Simulation summary

Task: estimate the PET-OMAD-S (machine-learned potential) result for a (100) slab of CaKAs (space group P4/nmm) (thickness t = 10.1 Å).
Answer: surface energy γ 0.46 J/m^2

Task: estimate the DFT-r2SCAN result for a (010) slab of GaHf₅ (space group Cmmm) (thickness t = 13.1 Å).
Answer: surface energy γ 2.07 J/m^2